## pair of neutral F and W atoms in vacuum, lowest electronic state found, relative to the separated-atom limit
scalar-relativistic ωB97M-V results
remark: not checked against measurements; lacks spin-orbit coupling, which matters here
interaction energy at a separation of 0.8 Å: 164.1 eV
interaction energy at a separation of 0.9 Å: 95.32 eV
interaction energy at a separation of 1 Å: 55.20 eV
interaction energy at a separation of 1.1 Å: 31.00 eV
interaction energy at a separation of 1.2 Å: 16.06 eV
interaction energy at a separation of 1.3 Å: 6.892 eV